First-principles data

Calculations on monoclinic gold(III) chloride (AuCl₃) (P2₁/c) (+1.5% biaxial strain in the (001) plane) with rev-vdW-DF2 yield a median energy of the optical transitions of 3.857 eV, an energy relative to the unstrained cell of 0.233 meV/atom and a mean in-plane stress, positive in tension of 0.202 GPa.